Calculations on the (11-20) surface of TiAl4 in R-3m (8.8 Å film) with PW91 (remark: doubtful: it includes the strain energy of another functional's geometry) yield a surface energy of 1.17 J/m2.